Compound; Space group; System; Method; Median phonon mean free path for heat conduction [nm]; Median group velocity of heat-carrying phonons [km s⁻¹]; Median τ_ph (heat carriers) [ps]
PtZnMgO₄; #74; at 600 kelvin; r2SCAN; 76; 3.1; 22
GdO2; C2/m; at 600 K; r2SCAN; 17; 2.8; 5.6
Cs3Cr2Cl9; P63/mmc; at 300 K; r2SCAN+U+rVV10; 16; 1.5; 8.0
NbSr₂N₃; #15; at 600 kelvin; r2SCAN; 7.3; 2.5; 3.0
LiGeBO₄; #82; at 300 kelvin; r2SCAN; 72; 3.8; 17
Ga₂Te₂S; #9; at 600 kelvin; r2SCAN+rVV10; 33; 1.7; 18
Pt₂NiZnO₆; #65; at 600 kelvin; r2SCAN+U; 34; 3.2; 10
SrAs2O6; P63/mcm; at 300 K; r2SCAN; 41; 3.4; 13
RuSrO₄; #141; at 300 kelvin; r2SCAN; 14; 2.7; 5.3
α-MnF₄; -; at 600 kelvin; r2SCAN+U; 10; 2.2; 4.5
ScPSe₂S₂; #2; at 600 kelvin; r2SCAN+rVV10; 15; 2.0; 6.3
LaAlP₂O₈; #147; at 300 kelvin; r2SCAN; 2.6; 2.9; 0.92